Simulation summary

At the r2SCAN+U level, Cr2NbV3(PO4)6 [P1] shows a me* (4° from [100]) of 38 mₑ.
At the r2SCAN+rVV10 level, CsRbBe2As2 [Cm] shows a conduction-band effective mass along b of 0.45 mₑ, an electron effective mass me* at 10° to [101] of 0.80 mₑ and an electron m* at 21° relative to the c axis of 3.1 mₑ.
At the r2SCAN level, Ag5BiO4 [P2_1/c] shows a me* at 7° from the ab-plane normal of 1.1 mₑ, a conduction-band effective mass along b of 6.2 mₑ and a me* (7° from [100]) of 11 mₑ.
At the r2SCAN level, Ag2CuP4O12 [C2/c] shows a conduction-band effective mass along b of 27 mₑ.
At the r2SCAN level, RbAg2AsO4 [I-42m] shows an effective mass of electrons in the (001) plane of 0.32 mₑ and a conduction-band effective mass along c of 0.36 mₑ.
According to r2SCAN, Cs2CaTa6Cl18 [R-3] has an effective mass of electrons in the (001) plane of 11 mₑ and a conduction-band effective mass along c of 16 mₑ.
According to r2SCAN+rVV10, Cs2MgGeTe4 [I-42m] has an effective mass of electrons in the (001) plane of 0.44 mₑ and a conduction-band effective mass along c of 0.72 mₑ.
At the r2SCAN+rVV10 level, BeGeBr4 [Cmcm] shows an a-axis electron effective mass of 0.21 mₑ, a conduction-band effective mass along c of 1.3 mₑ and a conduction-band effective mass along b of 8.5 mₑ.
At the r2SCAN+U level, NiIn2SnO6 [R3] shows an effective mass of electrons in the (001) plane of 0.23 mₑ and a conduction-band effective mass along c of 0.24 mₑ.
According to r2SCAN+U+rVV10, FeSn2(BO3)2 [C2/m] has a conduction-band effective mass along b of 0.24 mₑ, an effective electron mass at 26° to the a* axis of 0.65 mₑ and an electron m* at 26° relative to the c axis of 1.3 mₑ.
At the r2SCAN+U level, CsUNb2O8 [P-3m1] shows an effective mass of electrons in the (001) plane of 1.2 mₑ.
At the r2SCAN+rVV10 level, CsAgBaCl4 [P2_1/m] shows an effective electron mass at 7° to the a* axis of 0.52 mₑ and an effective mass of electrons in the plane perpendicular to that direction of 0.48 mₑ.
According to r2SCAN+U, LiFeInF6 [P4_2nm] has an effective mass of electrons in the (001) plane of 0.62 mₑ and a conduction-band effective mass along c of 0.58 mₑ.
At the r2SCAN level, YSc2N3 [P-3m1] shows an effective mass of electrons in the (001) plane of 0.24 mₑ and a conduction-band effective mass along c of 0.23 mₑ.
According to r2SCAN, BaGd2Sc2O7 [P4_2/mnm] has an effective mass of electrons in the (001) plane of 0.71 mₑ and a conduction-band effective mass along c of 28 mₑ.
At the r2SCAN level, EuYGe2O7 [C2] shows a me* at 21° from the ab-plane normal of 10 mₑ and a conduction-band effective mass along b of 15 mₑ.
At the r2SCAN level, BaGeO3 [P212121] shows a conduction-band effective mass along c of 0.42 mₑ, an a-axis electron effective mass of 0.43 mₑ and a conduction-band effective mass along b of 0.46 mₑ.
At the r2SCAN level, thortveitite-type Mg2P2O7 shows an a-axis electron effective mass of 0.46 mₑ, a conduction-band effective mass along b of 0.47 mₑ and a me* (⊥ ab) of 0.51 mₑ.
According to r2SCAN+rVV10, C10H12N2 [P2_1/c] has an electron effective mass me* at 5° to [10−1] of 1.0 mₑ, an effective electron mass at 27° to the a* axis of 2.2 mₑ and a conduction-band effective mass along b of 2.4 mₑ.
According to r2SCAN, EuB2H6 [C2/m] has a conduction-band effective mass along b of 0.43 mₑ, an electron m* at 16° relative to the c axis of 0.56 mₑ and an effective electron mass at 16° to the a* axis of 1.2 mₑ.
According to r2SCAN+rVV10, Tl2CdGeO4 [Pmn2_1] has an a-axis electron effective mass of 0.32 mₑ, a conduction-band effective mass along c of 0.63 mₑ and a conduction-band effective mass along b of 0.72 mₑ.
At the r2SCAN level, KTmSiS4 [P2_1] shows a conduction-band effective mass along b of 0.84 mₑ, a me* (2° from [100]) of 1.0 mₑ and a me* at 2° from the ab-plane normal of 9.1 mₑ.
According to r2SCAN, Li2SO4·H2O [P2_1] has a conduction-band effective mass along b of 0.60 mₑ, an electron effective mass me* at 15° to [10−1] of 0.62 mₑ and an electron effective mass me* at 8° to [101] of 0.65 mₑ.
At the r2SCAN+rVV10 level, SrLaAgS3 [Cmcm] shows an a-axis electron effective mass of 0.62 mₑ, a conduction-band effective mass along b of 1.3 mₑ and a conduction-band effective mass along c of 1.5 mₑ.
At the r2SCAN level, KCrO3Cl [P2_1/c] shows a conduction-band effective mass along b of 7.5 mₑ, a me* at 17° from the ab-plane normal of 17 mₑ and a me* (17° from [100]) of 20 mₑ.
At the r2SCAN+rVV10 level, C8H20Cu4N2O18P4 [P-1] shows an effective electron mass at 6° to the a* axis of 26 mₑ.
According to r2SCAN, K6Be8O11 [P-1] has an electron effective mass me* at 28° to [110] of 0.49 mₑ, an electron effective mass me* at 16° to [011] of 0.61 mₑ and an electron effective mass me* at 14° to [1−11] of 0.63 mₑ.
According to r2SCAN, Y6C3SeS2 [C2/m] has an electron effective mass me* at 18° to [10−1] of 0.24 mₑ and an effective mass of electrons in the plane perpendicular to that direction of 0.18 mₑ.
According to r2SCAN+rVV10, C13H16O4 [P2_1] has an a-axis electron effective mass of 6.0 mₑ and a conduction-band effective mass along b of 8.4 mₑ.
At the r2SCAN+U level, groatite (NaCaMn2(HPO4)2(PO4)) shows a me* (11° from [100]) of 0.48 mₑ, a conduction-band effective mass along b of 0.49 mₑ and a me* at 11° from the ab-plane normal of 0.52 mₑ.
At the r2SCAN level, Al2Np2O5 [P4/mmm] shows an effective mass of electrons in the (001) plane of 7.4 mₑ and a conduction-band effective mass along c of 6.5 mₑ.
According to r2SCAN+rVV10, K2TbErTe4 [P2/m] has a conduction-band effective mass along b of 0.42 mₑ, a me* (3° from [100]) of 0.43 mₑ and a me* at 3° from the ab-plane normal of 0.76 mₑ.